At the ωB97M-V//ωB97X-D3(BJ) level, the reactant complex of the gas-phase protolysis Ir(hfac)(CO)2 + HCOOH → Ir(HCOO)(CO)2 + Hhfac (singlet; Hhfac: hexafluoroacetylacetone (enol), hfac: hexafluoroacetylacetonate) (remark: not checked against measurements) shows an enthalpy relative to the separated reactants at 298 K of 0.6 kJ mol⁻¹.